DFT results

Task: estimate the DFT (LDA) result for TiTa3 in Fm-3m.
Answer: bulk modulus 192 GPa

Task: estimate the DFT-PBEsol result for LiNbIrGa in F-43m.
Answer: bulk modulus 186 GPa

Q: What does PET-OMat-S (machine-learned potential) give for V₅Ge in Cmmm, #65?
A: The bulk modulus is 177 GPa.

Task: estimate the MACE-MPA-0 (machine-learned potential) result for CdSbSe2Cl in C2/m.
Answer: bulk modulus 15 GPa

Q: What does PET-OMat-S (machine-learned potential) give for Ta5Re3 in P4/mmm?
A: The bulk modulus is 254 GPa.

Task: estimate the DFT-PBEsol result for LiVPtHg in F4̄3m, #216 (cell parameters taken from LiVPtZn).
Answer: bulk modulus 267 GPa

Task: estimate the MACE-MPA-0 (machine-learned potential) result for AgAuIn₈ in C222, #21.
Answer: bulk modulus 40 GPa

Q: What does SevenNet-0+D3(BJ) (machine-learned potential) give for Zn₂AlNO₂ in Cmc2₁, #36?
A: The bulk modulus is 151 GPa.

Task: estimate the DFT-r2SCAN result for YSc₂InC in P4/mmm, #123.
Answer: bulk modulus 96 GPa

Q: What does MACE-MPA-0 (machine-learned potential) give for Mo₃Pt₄Co in Cmm2, #35 (cell parameters taken from Mo₃Ru₄Co)?
A: The bulk modulus is 357 GPa.

Q: What does PET-OMat-S (machine-learned potential) give for TaTi₃C₂Al₂ in Pmm2, #25?
A: The bulk modulus is 128 GPa.

Q: What does DFT-HSE06 give for Zr₅Zn₄Al in P4/mmm, #123 (remark: doubtful: it relaxed to a cell whose proportions differ from the given one's by over 8%)?
A: The bulk modulus is 111 GPa.